Computed values

[B3LYP-D4/C-PCM] first transition state in the aqueous oxidation of the Si-Si bond of Si(AsH2)(SiH3)(OH)-SiH3 (a cluster model of silicon with arsenic) by peracetic acid, 3 further explicit waters, etchant at 1 mol/L, multistep oxidation; at this point: Si-O forms and H transfer: Si(central)–Si(leaving) bond length = 2.348 Å, imaginary frequency magnitude = 102 1/cm, Si···O distance for the bond being formed = 2.191 Å, attack angle relative to the bond to the leaving group = 88 degrees
[B3LYP-D4/C-PCM] intermediate in the aqueous cleavage of the Si-Si bond of Si(SiH3)2F-SiH3 (a cluster model of silicon) by HF2⁻, 3 further explicit waters, etchant at 1 mol/L, associative path; at this point: adduct: Si(central)–Si(leaving) bond length = 2.344 Å
[B3LYP-D4/C-PCM] transition state in the aqueous oxidation of the Si-Si bond of Si(SiH3)(SnH3)(OH)-SiH3 (a cluster model of SiGeSn) by H2O2, 3 further explicit waters, etchant at 1 mol/L, one-step oxidation; at this point: 2 Si-O bonds form, Si-Si breaks, O-O breaks and 4 H transfers: Si(central)–Si(leaving) bond length = 2.472 Å, imaginary frequency magnitude = 577 1/cm, Si···O distance for the bond being formed = 2.532 Å, attack angle relative to the bond to the leaving group = 48 degrees
[B3LYP-D4/C-PCM] intermediate in the aqueous oxidation of the Si-Si bond of Si(AsH2)(SiH3)(OH)-SiH3 (a cluster model of silicon with arsenic) by peracetic acid, 3 further explicit waters, etchant at 1 mol/L, multistep oxidation; at this point: adduct: Si(central)–Si(leaving) bond length = 2.368 Å
[B3LYP-D4/C-PCM] the third transition state in the aqueous cleavage of the Si-Si bond of SiHF-Si on an edge of a ten-atom cage cut from silicon and capped with H, as on a (100) face (a cluster model of silicon) by F⁻, 3 further explicit waters, etchant at 1 mol/L, associative path; at this point: Si-O forms: Si(central)–Si(leaving) bond length = 5.243 Å, imaginary frequency magnitude = 53 1/cm, Si···O distance for the bond being formed = 2.393 Å, attack angle relative to the bond to the leaving group = 31 degrees
[B3LYP-D4/C-PCM] the intermediate in the aqueous cleavage of the Si-Si bond of Si(OH)3-SiH3 (a cluster model of silicon) by HF2⁻, 6 further explicit waters, etchant at 1 mol/L, associative path; at this point: adduct: Si(central)–Si(leaving) bond length = 2.352 Å, new Si–F bond length = 1.791 Å, angle of the new bond relative to the bond to the leaving group = 85 degrees
[B3LYP-D4/C-PCM] first transition state in the aqueous cleavage of the Si-Si bond of SiH(GeH3)2-SiH3 (a cluster model of SiGe) by HF2⁻, 3 further explicit waters, etchant at 1 mol/L, associative path; at this point: Si-F forms and 2 H transfers: Si(central)–Si(leaving) bond length = 2.337 Å, imaginary frequency magnitude = 160 1/cm, Si···F distance for the bond being formed = 2.175 Å, attack angle relative to the bond to the leaving group = 86 degrees
[B3LYP-D4/C-PCM] second intermediate in the aqueous cleavage of the Si-Si bond of SiHF-Si on an edge of a ten-atom cage cut from silicon and capped with H, as on a (100) face (a cluster model of silicon) by HF, 3 further explicit waters, etchant at 1 mol/L, associative path; at this point: with the bond broken and a new group on the center: Si(central)–Si(leaving) bond length = 3.648 Å
[B3LYP-D4/C-PCM] third transition state in the aqueous cleavage of the Si-Si bond of Si(SiH3)F2-SiH3 (a cluster model of silicon) by water, 3 further explicit waters, in pure water, associative path; at this point: 3 H transfers: Si(central)–Si(leaving) bond length = 4.130 Å, imaginary frequency magnitude = 393 1/cm
[B3LYP-D4/C-PCM] first transition state in the aqueous cleavage of the Si-Si bond of SiH(OH)-Si on an edge of a ten-atom cage cut from silicon and capped with H, as on a (100) face (a cluster model of silicon) by HF2⁻, 3 further explicit waters, etchant at 1 mol/L, associative path; at this point: Si-F forms and 2 H transfers: Si(central)–Si(leaving) bond length = 2.345 Å, imaginary frequency magnitude = 130 1/cm, Si···F distance for the bond being formed = 2.177 Å, attack angle relative to the bond to the leaving group = 84 degrees
[ωB97X-D3(BJ)] gaseous Si(SiH3)F⁺, doublet, cation of: fluoro(silyl)silicon: Si–Si interatomic distance = 2.490 Å, Si–F interatomic distance (central atom to ligand) = 1.564 Å, F-Si-Si angle (at the central atom) = 107 degrees
[B3LYP-D4/C-PCM] intermediate in the aqueous cleavage of the Si-Si bond of Si(BH3⁻)(SiH3)(OH)-SiH3 (a cluster model of silicon with boron) by water, 3 further explicit waters, in pure water, direct path with no adduct; at this point: with the bond broken and a new group on the center: Si(central)–Si(leaving) bond length = 4.372 Å
[B3LYP-D4/C-PCM] first transition state in the aqueous oxidation of the Si-Si bond of SiF-Si at a corner of a ten-atom cage cut from silicon and capped with H, as on a (111) face (a cluster model of silicon) by H2O2, 3 further explicit waters, etchant at 1 mol/L, multistep oxidation; at this point: Si-O forms and H transfer: Si(central)–Si(leaving) bond length = 2.351 Å, imaginary frequency magnitude = 516 1/cm, Si···O distance for the bond being formed = 2.011 Å, attack angle relative to the bond to the leaving group = 91 degrees
[B3LYP-D4/C-PCM] the intermediate in the aqueous cleavage of the Si-Si bond of Si(OH)-Si under the dimer of a nine-atom cage cut from Si(100) and capped with H (a cluster model of silicon) by water, 3 further explicit waters, in pure water, direct path with no adduct; at this point: with the bond broken and a new group on the center: Si(central)–Si(leaving) bond length = 4.075 Å
[B3LYP-D4/C-PCM] first transition state in the aqueous cleavage of the Si-Si bond of Si(AsH2)(SiH3)(OH)-SiH3 (a cluster model of silicon with arsenic) by water, 3 further explicit waters, in pure water, direct path with no adduct; at this point: Si-O forms, Si-Si breaks and H transfer: Si(central)–Si(leaving) bond length = 3.391 Å, imaginary frequency magnitude = 76 1/cm, Si···O distance for the bond being formed = 1.708 Å, attack angle relative to the bond to the leaving group = 170 degrees
[ωB97X-D3(BJ)] gas-phase reaction Ru(C2H5)Cp(CO) + Si(OH)3(Si(OH)3) → Ru(Si(OH)3)2(C2H5)Cp(CO), second reactant: a molecular model of an oxygen vacancy, which is an Si-Si bond; surface modeled: silica: Si–Si distance of the broken bond in the product = 2.97 Å, Mayer bond index of the former Si–Si bond in the product = 0.13, Ru-Si distance (shorter new bond in the product) = 2.35 Å, Ru-Si Mayer bond order (shorter new bond in the product) = 0.79, Ru-Si distance (longer new bond in the product) = 2.38 Å, Ru-Si Mayer bond order (longer new bond in the product) = 0.81